DFT results

- CdZn7O8 (P3m1), -1% biaxial strain in the (11-20) plane: r2SCAN E$_{strain}$ 1.337 meV atom⁻¹, average in-plane normal stress (+ tensile, − compressive) -1.758 GPa
- rhombohedral magnesium metagermanate (MgGeO$_{3}$) (R3), -3.6% (0001) biaxial strain: PET-OMAD-S+D3(BJ) (machine-learned potential) E$_{strain}$ 34.14 meV atom⁻¹, average in-plane normal stress (+ tensile, − compressive) -16.67 GPa
- rhombohedral ordered Cd$_{0.75}$Zn$_{0.25}$S$_{0.5}$Te$_{0.5}$ (R3m), +0.5% (0001) biaxial strain: PET-MAD-S 1.6 (machine-learned potential) E$_{strain}$ 0.385 meV atom⁻¹, average in-plane normal stress (+ tensile, − compressive) 0.431 GPa
- orthorhombic ordered InTe$_{0.5}$Se$_{0.5}$ (Fmmm), (010) plane strained biaxially by -2.25%, remaining dimensions unchanged: SCAN+rVV10 E$_{strain}$ 7.300 meV atom⁻¹, average in-plane normal stress (+ tensile, − compressive) -1.780 GPa
- trigonal Na$_{2}$SrSe$_{2}$ (P$\bar{3}$m1), -1% (11$\bar{2}$0) biaxial strain: PBEsol E$_{strain}$ 1.369 meV atom⁻¹, average in-plane normal stress (+ tensile, − compressive) -0.640 GPa
- 2H-CuAlO2 (P63/mmc), +1.5% biaxial strain in the (10-10) plane, other dimensions held: AM05 E$_{strain}$ 6.791 meV atom⁻¹, average in-plane normal stress (+ tensile, − compressive) 6.987 GPa
- orthorhombic W$_{2}$MoCo$_{3}$ (Pmm2), (010) plane strained biaxially by +2.4%, remaining dimensions unchanged: PET-OMat-S (machine-learned potential) E$_{strain}$ 23.11 meV atom⁻¹, average in-plane normal stress (+ tensile, − compressive) 10.94 GPa
- corundum-type diindium trioxide (R$\bar{3}$c), uniaxial [1$\bar{1}$00] strain of -4.5%: PBEsol E$_{strain}$ 15.73 meV atom⁻¹, uniaxial tensile stress (negative in compression) -8.459 GPa
- monoclinic ordered W$_{0.75}$Mo$_{0.25}$Ge$_{0.5}$Si$_{1.5}$ (Pm), +3% [010] uniaxial strain, lateral dimensions fixed: MACE-MPA-0 (machine-learned potential) E$_{strain}$ 19.87 meV atom⁻¹, uniaxial tensile stress (negative in compression) 14.66 GPa
- cubic ordered Mg$_{0.5}$Zn$_{0.5}$Co$_{2}$S$_{4}$ (F$\bar{4}$3m), -1% (111) biaxial strain: PBEsol E$_{strain}$ 2.241 meV atom⁻¹, average in-plane normal stress (+ tensile, − compressive) -2.149 GPa
- Cs2InBiI6 (Fm-3m), (111)-plane biaxial strain: +3%, cell clamped out of plane: PBEsol E$_{strain}$ 6.689 meV atom⁻¹, average in-plane normal stress (+ tensile, − compressive) 0.727 GPa
- HfRh4In2Si (P4/mmm), +2% biaxial strain in the (001) plane: PBEsol (remark: doubtful) E$_{strain}$ 6.777 meV atom⁻¹
- tetragonal LiIn$_{5}$S$_{4}$Se$_{4}$ (P$\bar{4}$2m), +2% [110] uniaxial strain, lateral dimensions fixed: PET-OMAD-S (machine-learned potential) E$_{strain}$ 2.200 meV atom⁻¹, uniaxial tensile stress (negative in compression) 1.319 GPa
- Ba2CdAs2 (Ibam), +3% shear strain between [001] and [010]: MACE-MPA-0 (machine-learned potential) E$_{strain}$ 1.127 meV atom⁻¹, σ$_{shear}$ 0.362 GPa
- trigonal CaZrSeO$_{6}$ (P312), +0.8% (11$\bar{2}$0) biaxial strain: PBEsol E$_{strain}$ 0.590 meV atom⁻¹, average in-plane normal stress (+ tensile, − compressive) 1.214 GPa
- monoclinic ordered Ge$_{0.875}$Si$_{0.125}$ (Cm), +2.25% [100] uniaxial strain, lateral dimensions fixed: r2SCAN E$_{strain}$ 5.477 meV atom⁻¹, uniaxial tensile stress (negative in compression) 3.671 GPa
- monoclinic ordered Cd$_{0.6}$Hg$_{0.4}$Se$_{0.4}$Te$_{0.6}$ (Cm), +1.6% (001) biaxial strain: Stillinger-Weber (force field) E$_{strain}$ 4.183 meV atom⁻¹, average in-plane normal stress (+ tensile, − compressive) 1.314 GPa
- rhombohedral BaIn$_{2}$O$_{4}$ (R$\bar{3}$m), +3.6% shear deformation between [1$\bar{1}$00] and [11$\bar{2}$0]: rev-vdW-DF2 E$_{strain}$ 1.182 meV atom⁻¹, σ$_{shear}$ 0.607 GPa
- Zr8Co2N (C2/m), +2.4% uniaxial strain along [010], other dimensions held: SevenNet-0 (machine-learned potential) E$_{strain}$ 4.858 meV atom⁻¹, uniaxial tensile stress (negative in compression) 3.312 GPa
- tetragonal NiZrGeAs (P4/nmm), +1.5% shear deformation between [110] and [001]: PET-OMat-S (machine-learned potential) E$_{strain}$ 0.974 meV atom⁻¹, σ$_{shear}$ 1.286 GPa
- NaAgBaFeV2O8 (P3m1), +2% biaxial strain in the (0001) plane: HSE06 E$_{strain}$ 5.542 meV atom⁻¹, average in-plane normal stress (+ tensile, − compressive) 3.444 GPa
- SnCdSSe (P2/m), -2.4% biaxial strain in the (001) plane: LDA E$_{strain}$ 7.675 meV atom⁻¹, average in-plane normal stress (+ tensile, − compressive) -2.335 GPa
- tetragonal PrMo$_{2}$Si$_{2}$C (P4/mmm), (001) plane strained biaxially by -2.25%, remaining dimensions unchanged: MACE-MPA-0 (machine-learned potential) E$_{strain}$ 28.04 meV atom⁻¹, average in-plane normal stress (+ tensile, − compressive) -13.26 GPa
- CdHg3Mg4S2Se6 (Cm), -2% uniaxial strain along [010]: PBEsol E$_{strain}$ 1.468 meV atom⁻¹, uniaxial tensile stress (negative in compression) -0.865 GPa
- BaSrY2O5 (P-1), -0.75% biaxial strain in the (001) plane: PET-OMat-S (machine-learned potential) E$_{strain}$ 0.860 meV atom⁻¹, average in-plane normal stress (+ tensile, − compressive) -1.089 GPa
- SrSbAsO6 (P312), +4.5% shear strain between [1-100] and [0001]: SevenNet-l3i5 (machine-learned potential) E$_{strain}$ 3.342 meV atom⁻¹, σ$_{shear}$ 1.693 GPa
- monoclinic Co$_{2}$Cu$_{4}$Al (C2/m), (001) plane strained biaxially by -3%, remaining dimensions unchanged: EAM (force field) (remark: doubtful: it relaxed to a cell whose proportions differ from the given one's by over 8%) E$_{strain}$ 16.14 meV atom⁻¹, average in-plane normal stress (+ tensile, − compressive) -7.728 GPa
- zinc aluminate spinel (Fd$\bar{3}$m), +3% shear deformation between [001] and [110]: rigid-ion Morse (force field) E$_{strain}$ 3.360 meV atom⁻¹, σ$_{shear}$ 3.856 GPa
- tetragonal Ti$_{4}$Ru$_{5}$Al (P4/mmm), uniaxial [100] strain of +2.4%: SevenNet-l3i5 (machine-learned potential) E$_{strain}$ 5.899 meV atom⁻¹, uniaxial tensile stress (negative in compression) 5.413 GPa
- CuAu-ordered GaP$_{0.5}$As$_{0.5}$, (001) plane strained biaxially by +2%, remaining dimensions unchanged: LDA E$_{strain}$ 9.279 meV atom⁻¹, average in-plane normal stress (+ tensile, − compressive) 3.363 GPa
- MnCu4Hg5 (P4/mmm), -1.2% biaxial strain in the (001) plane: r2SCAN (remark: doubtful) E$_{strain}$ 2.185 meV atom⁻¹
- hexagonal IrNi$_{5}$ (P$\bar{6}$2m), -0.75% (0001) biaxial strain: PBEsol E$_{strain}$ 1.760 meV atom⁻¹, average in-plane normal stress (+ tensile, − compressive) -3.500 GPa